First-principles data

r2SCAN gives a chlorine dopant on a tellurium site (Cl_Te) in NaRb5O2Te [P4/mmm, #123] (1 in 4) a substitution energy of -0.64 eV.

PBEsol predicts that In substituting for V in V2PdAuS4 [P-3m1] (1 in 8) has a substitution energy of 5.14 eV.